First-principles data

Crystal, Functional, Remark, Thermochemical onset at 0 K [eV]
gas-phase dissociative electron attachment e⁻ + BMe2(StBu) → BMe2 + StBu⁻, r²SCAN-D4//ωB97X-D3(BJ), not checked against measurements, 2.34
dissociative attachment process e + SnH₃(NH₂) → H⁻ + SnH₂(NH₂) in the gas phase, CCSD(T)//ωB97X-D3(BJ), not checked against measurements, 2.39